Calculated properties

- CuV$_2$Se$_2$S$_2$ (F$\bar{4}$3m, No. 216): r2SCAN meta-GGA bulk modulus B$_0$ 91 GPa
- Pr5As2O10Cl (C2/m): r2SCAN meta-GGA bulk modulus B$_0$ 97 GPa
- CuFe$_5$O$_8$ (F$\bar{4}$3m, No. 216): r2SCAN+U bulk modulus B$_0$ 183 GPa
- NbCuGa$_2$ (P4/mmm, No. 123): r2SCAN meta-GGA bulk modulus B$_0$ 152 GPa
- c-Na$_3$PSe$_4$: r2SCAN meta-GGA bulk modulus B$_0$ 23 GPa
- Y$_2$MnO$_4$(AsO$_4$) (I$\bar{4}$m2, No. 119): r2SCAN+U bulk modulus B$_0$ 137 GPa
- Ta2NbTe6 (C2/m): r2SCAN+rVV10 bulk modulus B$_0$ 40 GPa
- BaCo2Ga9 (P6/mmm): r2SCAN meta-GGA bulk modulus B$_0$ 86 GPa
- La3YBi5 (P63/mcm): r2SCAN+rVV10 bulk modulus B$_0$ 58 GPa
- Mn$_2$RuIr$_9$ (P4/mmm, No. 123): r2SCAN meta-GGA bulk modulus B$_0$ 311 GPa
- HfTaAlC (P$\bar{6}$m2, No. 187): r2SCAN meta-GGA bulk modulus B$_0$ 177 GPa
- MoIr$_2$Zn (P4/mmm, No. 123): r2SCAN meta-GGA bulk modulus B$_0$ 265 GPa
- FePd5 (P-62m): r2SCAN meta-GGA bulk modulus B$_0$ 185 GPa
- Ti$_5$MoPt$_2$ (I4/mmm, No. 139): r2SCAN meta-GGA bulk modulus B$_0$ 171 GPa
- MnPd4In (C2/m): r2SCAN meta-GGA bulk modulus B$_0$ 150 GPa
- Li$_4$CaAs$_2$ (R$\bar{3}$m, No. 166): r2SCAN meta-GGA bulk modulus B$_0$ 42 GPa
- SrNi$_2$GeAs (I4mm, No. 107): r2SCAN meta-GGA bulk modulus B$_0$ 74 GPa
- YRhPdGe$_2$ (P4/nmm, No. 129): r2SCAN meta-GGA bulk modulus B$_0$ 139 GPa
- BaBiCoO4 (P-1): r2SCAN+U bulk modulus B$_0$ 30 GPa
- LiGdPtSn (F$\bar{4}$3m, No. 216): r2SCAN meta-GGA bulk modulus B$_0$ 100 GPa
- GaRh$_3$O$_6$ (P2/m, No. 10): r2SCAN meta-GGA bulk modulus B$_0$ 229 GPa
- Hf$_2$IrB$_2$ (P4/mbm, No. 127): r2SCAN meta-GGA bulk modulus B$_0$ 245 GPa
- PbC$_2$O$_4$ (P$\bar{1}$, No. 2): r2SCAN+rVV10 bulk modulus B$_0$ 32 GPa
- Sc$_2$Sn$_3$Bi (I4$_1$/amd, No. 141): r2SCAN meta-GGA bulk modulus B$_0$ 66 GPa
- Cu5Ag (Pmmm): r2SCAN meta-GGA bulk modulus B$_0$ 147 GPa
- SrAgAl3 (Cmcm): r2SCAN meta-GGA bulk modulus B$_0$ 64 GPa
- MgHfNiRh (F$\bar{4}$3m, No. 216): r2SCAN meta-GGA bulk modulus B$_0$ 152 GPa
- BaCr(PO$_4$)$_2$ (C2/m, No. 12): r2SCAN+U bulk modulus B$_0$ 74 GPa
- BaTa$_2$N$_4$ (Cc, No. 9): r2SCAN meta-GGA bulk modulus B$_0$ 37 GPa
- La$_2$Rh$_3$IrSi$_4$ (P$\bar{4}$m2, No. 115): r2SCAN meta-GGA bulk modulus B$_0$ 136 GPa
- Mg$_2$RuIn (Imm2, No. 44): r2SCAN meta-GGA bulk modulus B$_0$ 88 GPa
- Bi2ZnFeO6 (R3): r2SCAN+U bulk modulus B$_0$ 118 GPa